Simulation summary

## Ba6Ag5Zn (Cmmm)
r²SCAN results
mean atoms-in-molecules (AIM) basin volume for Ba: 30.4 Å3
mean atoms-in-molecules (AIM) basin volume for Ag: 38.0 Å3
mean atoms-in-molecules (AIM) basin volume for Zn: 35.9 Å3

## C11H14AuCl4NOS (P-1)
r2SCAN+rVV10 results
mean atoms-in-molecules (AIM) basin volume for Cl: 30.4 Å3